Within DFT-r2SCAN, monoclinic YAu3Al (P21/m, #11) is found to have a volume of 19 Å³/atom. Within DFT-r2SCAN, rhombohedral Ba6PtAu2P (R3, #146) is found to have a volume of 42 Å³/atom.